{"compound": "Cu Σ9(114) grain boundary", "method": "LDA (CP2K, unrelaxed, basis: double-ζ polarised, mesh ang: 24, reach ang: 12, transmission mesh ang: 130)", "specific resistance γ_R [fΩ m²]": 0.112}